Task: estimate the DFT-PBEsol result for tetragonal BaGaAlSe4 [P4/nbm] ((001)-plane biaxial strain: +1.5%, cell clamped out of plane).
Answer: computed Eg^dir 2.087 eV

Task: estimate the PET-OMat-S (machine-learned potential) result for orthorhombic PtZn2Cu [Cmmm].
Answer: E_f -0.33 eV per atom

Task: estimate the DFT-PBEsol result for orthorhombic Rb2MgI3Cl [Immm].
Answer: average high-frequency dielectric constant 3.326 and n∞ (orientational average) 1.824

Q: What does MACE-MPA-0 (machine-learned potential) give for TiRhCu [C2/c]?
A: The lowest ω_opt(Γ) (< 0 if imaginary) is 82.17 1/cm.

Q: What does PET-OMAD-S (machine-learned potential) give for tetragonal WTi2Al [P42/mmc]?
A: The lowest ω_opt(Γ) (< 0 if imaginary) is 109.5 1/cm.

Q: What does PET-MAD-S 1.6 (machine-learned potential) give for monoclinic Ag3Tl3Te4Se2 [C2/m]?
A: The average volume per atom is 26.8 Å^3/atom.

Task: estimate the DFT-HSE06 result for triclinic CuAgCdGeS2Te2 [P1].
Answer: average nearest-neighbor distance around Ag (CN = 2) 2.550 Å

Task: estimate the TASK result for monoclinic BaCuSi2P3 [P21/m].
Answer: harmonic mean of the directional hole effective masses 0.590 m₀